First-principles data

## rodolicoite (iron(III) phosphate)
DFT-HSE06 results
calculated smallest valence-to-conduction band separation at the same k-point: 4.19 eV

## C14H22N2NiO4S4 (P-1, No. 2)
DFT-HSE06 results
calculated smallest valence-to-conduction band separation at the same k-point: 2.72 eV
calculated band gap including spin-orbit coupling: 2.66 eV